Q: What does rev-vdW-DF2 give for BH3 adsorbed on the Ru(0001) surface?
A: The shortest B–Ru bond length between adsorbate and surface is 2.15 angstrom, the shortest H–Ru bond length between adsorbate and surface is 1.85 angstrom and the max. B-H bond length (adsorbate) is 1.32 angstrom.